At the r²SCAN+rVV10 level, a 2-atom Ru cluster on hydroxylated monoclinic HfO2(-111), with 2.3 terminal OH and 2.3 bridging OH per nm² (remark: this method missed its lab check; reactions weren't searched for, so a lower one may exist) shows an energy of a form that breaks surface bonds, relative to the lowest intact form of -0.11 eV.
At the HSE06-D3(BJ)//r²SCAN+rVV10 level, the reaction NH2* → NH* + H* (decomposition of an adsorbed fragment; the group's H moves to a surface C atom that is two bonds from its site) at two neighbouring top atoms (C-NH2 and bare C) on otherwise hydrogen-terminated diamond (111) (cell area 0.88 nm²) (remark: not checked against measurements) shows a reaction energy of 0.05 eV.
According to harmonic transition-state theory on r²SCAN+rVV10//rev-vdW-DF2, the reaction CH3* → CH2* + H* on Al-terminated Ni2Al3(10-11) (remark: the same calculation in rev-vdW-DF2 missed its lab check on barriers) has a log10 of the forward rate constant in s⁻¹ (200 °C) of -2.9, a log10 of the forward rate constant in s⁻¹ (300 °C) of -0.3, a log10 of the forward rate constant in s⁻¹ (400 °C) of 1.5 and a log10 of the backward rate constant in s⁻¹ (300 °C, per site at unit coverages) of -0.3.
At the hybrid DFT (HSE06) level, a silicon–vacancy defect pair (Si_Ge–V_Ge) in tetragonal GeO2 (charge -3, spin 1/2, about C1 symmetry, nucleus: O with 1 Si at 1.80 Å and 1 Ge at 1.93 Å, with the most spin) (remark: the sign means little, as η is near 1) shows a quadrupole coupling eQVzz/h of ¹⁷O of -13.0 MHz and a field-gradient asymmetry η of 0.98.
According to PBEsol on HSE06 geometries, a lanthanum–yttrium defect pair (La_Hf–Y_Hf) in hafnon (HfSiO4) (charge 0, spin 1, about C1 symmetry, nucleus: O with 1 Si at 1.60 Å, 1 Y at 2.29 Å and 1 La at 2.38 Å, 5.39 Å from the atom with the most spin) (remark: the defect's images may have set the spin's place) has an isotropic ¹⁷O hyperfine coupling a of -4.30 MHz, an axial ¹⁷O hyperfine coupling b (A∥ = a + 2b) of -21.4 MHz, a quadrupole coupling eQVzz/h of ¹⁷O of -4.02 MHz and a net spin on the atom (in its Voronoi cell) of 0.268 electrons.
According to ωB97M-V/SMD//B3LYP-D4, the SiH2(GeH3)-GeH3 + H2O2 reaction in water (Si–Ge bond oxidation, cluster model of SiGe) (concerted oxidation with 4 additional explicit waters, etchant concentration 1 mol L⁻¹) (remark: this method missed its lab check) has an electronic energy of the reactant complex relative to the separated reactants of -23.5 kJ/mol, an electronic energy of the transition state relative to the separated reactants (Si-O forms, Ge-O forms, Si-Ge breaks, O-O breaks and 4 H transfers) of 80.8 kJ/mol and an electronic energy of the product complex relative to the separated reactants of -453.7 kJ/mol.
According to r²SCAN-D4//ωB97X-D3(BJ), the gas-phase ion-pair formation e⁻ + HfF2(NMe2) → HfF2⁻ + NMe2⁺ (rearranged) + e⁻ (remark: not checked against measurements) has a thermochemical threshold energy at 0 K of 9.18 eV.
At the transition-state theory on rev-vdW-DF2//r²SCAN+rVV10 level, the etch step *Ga + *AsH + HCl(g) + H2O(g) → *Ga-Cl + *AsH-H + H2O(g) (HCl splitting its H-Cl bond over Ga and AsH, with H2O as the proton's relay) on GaAs(100)-(2×2), ending in As dimers with one H each (1.28 nm² cell) (remark: not checked against measurements) shows a log10 of the rate constant of crossing the barrier in s⁻¹ (from the adsorbed state, 25 °C) of -1.8, a log10 of the rate constant of crossing the barrier in s⁻¹ (from the adsorbed state, 250 °C) of 3.7 and a log10 of the rate constant of crossing the barrier in s⁻¹ (from the adsorbed state, 600 °C) of 6.5.
According to LDA on r²SCAN+rVV10 geometries, a shorted capacitor of wurtzite AlN (0001) between Ti-ended TiN(111) electrodes (8 cation planes thick, rock-salt TiN strained to fit the film, abrupt single-domain model, with 1/3 N removed for each outermost cation at its top interface) (remark: not checked against measurements; sensitive to spin; such voltages were far off in lab checks, mostly with the wrong sign) has a built-in voltage (top electron barrier minus bottom, at zero displacement field) of -0.78 V.
At the HSE06 on r²SCAN geometries level, a Zn atom (bonded to 4 O; 3.54 Å from the defect) at an O vacancy holding one H (charge +1; as H on metal; the missing O was bonded to 3 In and 1 Zn; nearest metals Zn at 1.9 Å, In at 2.1 Å, In at 2.2 Å, In at 2.8 Å and Zn at 3.0 Å) in amorphous In-Ga-Zn oxide (In:Ga:Zn = 5:1:3) (remark: such values missed their lab check; a learned potential made the glass) shows a quadrupole coupling C_Q of ⁶⁷Zn of 28.2 MHz.
According to r²SCAN with a full core hole, an O atom (neighbours Zn at 2.02 Å (which has 4 O), In at 2.16 Å (5 O), In at 2.16 Å (6 O), In at 2.39 Å (7 O)) in amorphous In-Ga-Zn-O (In:Ga:Zn = 4:1:1) (defect-free quenched configuration #6, spectral broadening 1 eV, measured ZnO peak used as the energy calibration standard) (remark: such values missed their lab check; a learned potential made the glass) has an onset of the O K-edge absorption (where the cross-section reaches 0.25 Mb) of 531.59 eV, a centroid of the O K-edge absorption (over 528 to 548 eV) of 538.02 eV, a peak energy of the O K-edge absorption (1st of 2 peaks) of 533.5 eV and a peak energy of the O K-edge absorption (2nd of 2 peaks) of 537.3 eV.
According to r²SCAN with half a core hole, an O atom (neighbours Ga at 1.87 Å (which has 5 O), In at 2.09 Å (5 O), In at 2.12 Å (5 O); 2.28 Å from the defect) at an O vacancy (charge +2; the missing O was bonded to 2 In and 2 Ga; nearest metals Ga at 2.0 Å, Ga at 2.1 Å, In at 2.4 Å, In at 2.5 Å and Ga at 3.2 Å) in amorphous In-Ga oxide (In:Ga = 1:1) (1 eV broadening, energy scale calibrated to ZnO's measured peak) (remark: such values missed their lab check; a learned potential made the glass) has an onset of the O K-edge absorption (where the cross-section reaches 0.25 Mb) of 531.63 eV, a centroid of the O K-edge absorption (over 528 to 548 eV) of 538.53 eV, a peak energy of the O K-edge absorption (1st of 3 peaks) of 533.8 eV, a peak energy of the O K-edge absorption (2nd of 3 peaks) of 536.7 eV and a peak energy of the O K-edge absorption (3rd of 3 peaks) of 539.5 eV.
At the r²SCAN+rVV10 level, F2 on the bare aluminum (111) surface (coverage 0.91 per nm², reacted: split into 2 × F (on Al), 1 F-F bond opened) shows a nonlocal dispersion term of the adsorption energy of -0.05 eV.
At the HSE06 ΔSCF on r²SCAN geometries level, a Ga atom (neighbours O at 1.82, 1.87 and 1.92 Å; H at 1.54 Å; nearest metal Zn at 2.96 Å; 1.54 Å from the defect) at an O vacancy holding one H (charge -1; as H on metal; the missing O was bonded to 2 Ga and 1 Zn; nearest metals Zn at 1.7 Å, Ga at 1.7 Å, Ga at 2.1 Å, Zn at 3.4 Å and Ga at 3.5 Å) in amorphous Ga-Zn-O with Ga:Zn = 1:1 (remark: not checked against measurements; a learned potential made the glass; metals trap two of the electrons; without the cell's charged background, about 0.2 eV higher per unit of positive charge) shows a core-level Ga 2p binding-energy shift (relative to its element's mean in the defect-free film) of -0.45 eV.
At the DFT-PBEsol level, the band of the free O-H stretch of hydrogen-bonded OH2 bonded to Mg (one mode per cell) at the reacting site before the step Mg-O-H* + Hf(NMe2)4 → Mg-O-Hf(NMe2)3* + HNMe2 (earlier: MgCp2 binds at O-H and loses Cp as CpH, then H2O replaces the grafted group's Cp with OH, releasing CpH) on α-cristobalite SiO2(101) with 4.9 single silanols per nm² (1.6 nm² cell) (remark: not checked against measurements; other bonds also changed, which the equation doesn't show; rough, from few k-points) shows an infrared intensity (per cell, summed over both in-plane directions) of 71 km/mol.
At the rev-vdW-DF2 level, an isolated Ge adatom on H-terminated Si(100)-(2×1) (one H per dimer atom) (remark: not checked against measurements) shows an adsorption energy from the free atom (negative if bound) of -2.548 eV.
At the DFT-PBEsol level, 1 Hf_Mg + 1 V_Mg in 16-formula-unit rock-salt MgO (most stable configuration found, cell and ions fully relaxed, I4/mmm symmetry) (remark: not checked against measurements) shows a lowest zone-center optical phonon (31-atom cell, no LO-TO splitting) of 148 cm-1 and a highest zone-center optical phonon (31-atom cell, no LO-TO splitting) of 695 cm-1.
According to DFT (r2SCAN), an oxygen–silicon defect pair (O_N–Si_B) in h-BN (at the measured lattice, charge -2, atom: O with 2 B at 1.35 to 1.52 Å, part of the defect) has a Bader charge of O (ground state) of -1.59 e.
At the RPBE//r²SCAN+rVV10 level, the etch step *Zr + *OH + HCl(g) + H2O(g) → *Zr-Cl + H2O(g) + H2O(g) (HCl turning OH into H2O, with H2O as the proton's relay) on hydroxylated monoclinic ZrO2(001) (7.5 nm⁻² bridging OH) (cell area 1.07 nm²) (remark: not checked against measurements) shows a reaction energy (from the separated reactants to the separated products) of -0.06 eV, a reaction energy (from the separated reactants to the separated products, at the best site found) of 0.07 eV and a reaction energy (from the separated reactants to the adsorbed products, before desorption) of -0.72 eV.
At the r²SCAN+rVV10 level, an O vacancy near the interface of GeO2 on Ge(001) (2.1 Å into the amorphous GeO2 from interface 1, total charge 0, reaction: Ge-Ge + HF → Ge-F + H-Ge) (remark: one path at one site in one model; not checked against measurements) shows an energy of the transition state relative to the neutral site alone and HF in the gas of 1.58 eV and an energy of the final state relative to the neutral site alone and HF in the gas of -0.01 eV.
According to DD-r²SCAN, an indium–nitrogen defect pair (In_Ga–N_i) in wurtzite GaN [#186] (spin-polarized, total moment 1 μB at charge state +2 and 2 μB at charge state +1) (remark: the pair isn't bound at some charges) has a transition level above valence band (+2/+1) of 0.53 eV and a transition level below conduction band (+2/+1) of 3.16 eV.
At the hybrid DFT (HSE06) level, an O vacancy with added F near the interface of SiO2 on the polar faces of 4H-SiC (depth 2.6 Å in a-SiO2 from interface 1, on Si-face 4H-SiC (0001)) (remark: one site in one model; not checked against measurements) shows a binding energy (positive if bound) relative to interstitial F 3.2 Å into the amorphous SiO2 (Fermi level at the VBM of 4H-SiC) of 4.64 eV and a binding energy (positive if bound) relative to interstitial F 3.2 Å into the amorphous SiO2 (Fermi level at mid-gap of 4H-SiC) of 2.95 eV.
At the ωB97M-V/C-PCM//B3LYP-D4 level, the reaction Si(CH3)3-NHSiH3 + HO2⁻ (aq, Si-N cleavage, anion O-O bond kept, SiCN cluster model) (adduct-free direct pathway, 1 M etchant, 3 added explicit waters) (remark: this method missed its lab check; ωB97M-V's Si-N barriers are far below those from measured etch rates) shows a Gibbs energy barrier at 25 °C (largest rise from the reactants or any minimum reached first) of 84.3 kJ/mol and a log10 of the Eyring rate per bond in s⁻¹ (25 °C, 1 mol/L of etchant) of -2.0.
At the DD-PBE0 on HSE06 geometries level, a chlorine–nitrogen defect pair (Cl_C–N_i) in 4H-SiC (4H polytype, charge -1, spin 1/2, on the hexagonal site of C, about Cs symmetry, nucleus: Cl with 3 Si at 1.94 to 2.41 Å and 1 N at 2.16 Å, part of the defect, 1.94 Å from the atom with the most spin) (remark: the isotropic part lacks core polarization) shows an isotropic ³⁵Cl hyperfine coupling a of 22.7 MHz and an axial ³⁵Cl hyperfine coupling b (A∥ = a + 2b) of 3.11 MHz.